Simulation summary

CaGeMoO₆ (space group P312) / PET-MAD-S 1.6 (machine-learned potential) / Voigt–Reuss–Hill shear modulus 49.73 GPa / aggregate Young's modulus Y (VRH) 130.4 GPa / C11 260.0 GPa / C12 132.2 GPa / C13 61.43 GPa / C33 121.4 GPa
LiRhPtBi intermetallic (space group F4̄3m) / PBEsol / mean carrier speed at the Fermi energy 2.817 10⁵ m/s